Computed values

When ZrCoSi (Pnma, No. 62) (-3% biaxial strain in the (100) plane) is calculated with PET-OMAD-S (machine-learned potential), the V/N is 13.8 A^3/atom.
We ran LDA+SOC on CsMgIrCl6 (P312) and found that its calculated minimum direct band gap is 1.982 eV.
We ran DFT-HSE06 on HgTl$_{2}$PbBr$_{4}$ (C2/m, No. 12) (-1.5% biaxial strain in the (100) plane, other dimensions held) and found that its calculated minimum direct band gap is 2.810 eV.
When MgZn3Se2Te2 (Cmm2) is calculated with DFT-r2SCAN, the ρ$_{calc}$ is 4.946 g cm⁻³, the average nearest-neighbour interatomic distance is 2.541 Å, the a is 8.424 Å, the b lattice parameter is 8.493 Å, the unit-cell parameter c is 5.947 Å and the avg. NN distance at the Zn site (4 neighbors) is 2.566 Å.
When CsCdSb (P6$_{3}$mc, No. 186) is calculated with TPSS, the V/N is 46.1 A^3/atom.
When BaGa$_{2}$Se$_{4}$ (Cccm, No. 66) is calculated with DFT-PBEsol, the V/N is 28.1 A^3/atom.
When Pd$_{2}$Cu$_{2}$Ag$_{3}$ (Cm, No. 8) (+3% biaxial strain in the (010) plane, other dimensions held) is calculated with DFT-r2SCAN, the calculated energy band gap is 0.00 eV.
When CdTiVO$_{4}$ (Cm, No. 8) is calculated with DFT-PBEsol, the average DOS within approximately ±0.2 eV of the Fermi level is 0.418 states/eV per atom, the spin polarization near the Fermi level is 49.26 % and the largest single-site spin moment (m$_{max}$) is 1.826 Bohr magnetons.